Computed values

With DFT-PBEsol, we obtain for Pd on the Au site in SrAuSi3 [I4mm] (1 of 5 replaced) a lattice constant a of 4.365 Å, a lattice constant c of 9.901 Å, a mean distance from the doped site to its 5 nearest neighbours of 2.424 Å and a change in volume per atom of -0.819 %.
Calculations on P on the C site in HfZr2CN2 [P3m1] (11.1% P doping) with DFT-PBEsol yield a lattice constant a of 3.253 Å, a lattice constant c of 7.959 Å, a mean distance from the doped site to its 6 nearest neighbours of 2.445 Å and a change in volume per atom of 1.570 %.
Calculations on MoReS3Se [Pmn2_1] with PBE+D3(BJ) yield a lattice constant a of 3.146 Å, a lattice constant b of 5.453 Å, a lattice constant c of 12.32 Å, a density of 7.186 g/cm³, a mean distance to the nearest neighbour of 2.407 Å and a mean spacing of the layers of 6.159 Å.
Calculations on NaHfGa8 [C2/m] with DFT-PBEsol yield a lattice constant a of 13.06 Å, a lattice constant b of 4.494 Å, a lattice constant c of 6.867 Å, a density of 6.688 g/cm³, a mean distance to the nearest neighbour of 2.689 Å and a β of the conventional cell of 110.7 °.
Calculations on ordered W0.75Mo0.25S1.25Se0.75 [Cm] with PBE+D3(BJ) yield a lattice constant a of 25.41 Å, a lattice constant b of 3.198 Å and a lattice constant c of 5.535 Å.
With DFT-PBEsol, we obtain for a (10-10) film of PtTe2 (about 14 Å thick) a lattice constant a of 4.037 Å, a lattice constant b of 5.121 Å, a mean distance to the nearest neighbour of 2.651 Å and a height between the outermost atoms of 12.55 Å.
With PBE+D3(BJ), we obtain for ordered Sn0.75Si0.25S2 [C2/m] a lattice constant a of 11.57 Å, a lattice constant b of 7.142 Å, a lattice constant c of 6.177 Å, a density of 4.168 g/cm³, a mean distance to the nearest neighbour of 2.441 Å and a β of the conventional cell of 90.21 °.
With DFT-PBEsol, we obtain for GaAlNAs [P3m1] a lattice constant a of 3.563 Å and a lattice constant c of 11.80 Å.
Calculations on Zn on the Ga site in Li2IrGa [F-43m] (1 of 8 replaced) with DFT-r2SCAN yield a lattice constant a of 5.938 Å, a mean distance from the doped site to its 8 nearest neighbours of 2.573 Å and a change in volume per atom of 0.200 %.
Calculations on Ga2AlP2As [I-4m2] with DFT-PBEsol yield a lattice constant a of 3.910 Å, a lattice constant c of 16.52 Å, a density of 3.989 g/cm³, a mean distance to the nearest neighbour of 2.382 Å and a shortest distance between two atoms of 2.372 Å.
With DFT-PBE, we obtain for In [Im-3m] a lattice constant a of 3.795 Å, a density of 6.977 g/cm³, a mean distance to the nearest neighbour of 3.286 Å and a shortest distance between two atoms of 3.286 Å. As measured, In (A6, I4/mmm) has a density of 7.31 g/cm³ (298 K).
Calculations on CdHgZn2Se2S2 [Pm] with DFT-PBEsol yield a lattice constant a of 6.985 Å, a lattice constant b of 4.043 Å and a lattice constant c of 7.073 Å.